First-principles data

When TiIn3N4 (Pm-3m) is calculated with GFN1-xTB (tight binding), the volume is 12.0 Å³/atom.

When KYS2 (R-3m) is calculated with r2SCAN, the effective mass of electrons is 0.57 m_e.